Calculated properties

C10H14N2O4 (P-1); r2SCAN+rVV10; effective mass of electrons at an angle of 6° to the crystallographic b axis: 0.77 m_e; electron effective mass in a direction tilted 2 degrees from the perpendicular to the ab plane: 12 m_e; electron effective mass at 13° from the a axis: 18 m_e
MnCO7S (P21/m, #11); r2SCAN+U+rVV10; effective electron mass in the b direction: 0.32 m_e
KBa2PaO5 (Immm); DFT (r2SCAN); electron effective mass along the a axis: 1.1 m_e; effective electron mass in the b direction: 1.6 m_e; electron effective mass along [001]: 2.1 m_e
RbIn5S8 (rubidium indium sulfide) (C2/m, #12); DFT (r2SCAN); electron effective mass along an axis tilted 17 degrees from [101]: 0.26 m_e; electron mass transverse to that direction: 0.19 m_e
SnCuSbSe3 (P21/m, #11); r2SCAN+rVV10; electron effective mass at 20° from the a axis: 0.15 m_e; effective electron mass in the b direction: 0.31 m_e; electron effective mass in a direction tilted 20 degrees from the perpendicular to the ab plane: 0.58 m_e
K3NdAc2Se6 (potassium neodymium actinium selenide) (C2/m, #12); r2SCAN+rVV10; effective electron mass in the b direction: 0.46 m_e; electron effective mass in a direction tilted 14 degrees from the perpendicular to the ab plane: 0.58 m_e; electron effective mass at 14° from the a axis: 0.74 m_e
SrMg5Br12 (strontium magnesium bromide) (C2/m, #12); r2SCAN+rVV10; electron effective mass along the a axis: 0.29 m_e; effective electron mass in the b direction: 0.29 m_e; effective electron mass along c*: 0.38 m_e
Cs2CrN5O15 (P3221, #154); r2SCAN+U; electron effective mass along [001]: 4.6 m_e
Al2Se3 (I41md); r2SCAN+rVV10; in-plane (ab) electron effective mass: 0.32 m_e; electron effective mass along [001]: 0.45 m_e
Cu3V2F12·12H2O (P-1, #2); r2SCAN+U; electron effective mass along an axis tilted 9 degrees from [1−10]: 43 m_e
KNa2IrO4 (potassium sodium iridium oxide) (I-4, #82); DFT (r2SCAN); in-plane (ab) electron effective mass: 0.94 m_e; electron effective mass along [001]: 5.0 m_e
gallaborane (C2/c, #15); r2SCAN+rVV10; electron effective mass along an axis tilted 9 degrees from [10−1]: 0.57 m_e; electron effective mass along an axis tilted 13 degrees from [101]: 0.73 m_e; effective electron mass in the b direction: 1.6 m_e
Cu4Hf7S16 (copper hafnium sulfide) (R3m, #160); DFT (r2SCAN); in-plane (ab) electron effective mass: 0.44 m_e; electron effective mass along [001]: 0.37 m_e
Rb2AgBr3 (Pnma); r2SCAN+rVV10; effective electron mass in the b direction: 0.31 m_e; electron effective mass along the a axis: 0.41 m_e; electron effective mass along [001]: 0.43 m_e
CsRbGeBr4 (I4mm); r2SCAN+rVV10; in-plane (ab) electron effective mass: 0.17 m_e; electron effective mass along [001]: 10 m_e
Ca11InP9 (calcium indium phosphide) (Iba2, #45); DFT (r2SCAN); effective electron mass in the b direction: 0.97 m_e; electron effective mass along [001]: 1.4 m_e; electron effective mass along the a axis: 23 m_e
calcite-type VBO3 (R-3c); r2SCAN+U; in-plane (ab) electron effective mass: 4.1 m_e; electron effective mass along [001]: 2.0 m_e
LaTeCl (Pnma, #62); r2SCAN+rVV10; effective electron mass in the b direction: 0.44 m_e; electron effective mass along the a axis: 0.52 m_e; electron effective mass along [001]: 0.74 m_e
Na2SiP2 (Ibam, #72); DFT (r2SCAN); electron effective mass along the a axis: 0.57 m_e; effective electron mass in the b direction: 0.74 m_e; electron effective mass along [001]: 0.74 m_e
Na3Y2BiSe6 (sodium yttrium bismuth selenide) (C2/m, #12); r2SCAN+rVV10; electron effective mass along an axis tilted 10 degrees from [101]: 0.67 m_e; effective electron mass in the b direction: 0.78 m_e; electron effective mass along an axis tilted 11 degrees from [10−1]: 0.93 m_e
InNb4Te8 (Imm2); r2SCAN+rVV10; effective electron mass in the b direction: 0.53 m_e; electron effective mass along the a axis: 2.0 m_e; electron effective mass along [001]: 3.3 m_e
C3H8ClNO2 (P212121, #19); r2SCAN+rVV10; electron effective mass along the a axis: 6.7 m_e; electron effective mass along [001]: 14 m_e
Na2LiUO4 (sodium lithium uranium oxide) (I4/mmm, #139); r2SCAN+U; in-plane (ab) electron effective mass: 1.9 m_e
EuHCl (P4/nmm); DFT (r2SCAN); in-plane (ab) electron effective mass: 0.52 m_e; electron effective mass along [001]: 1.2 m_e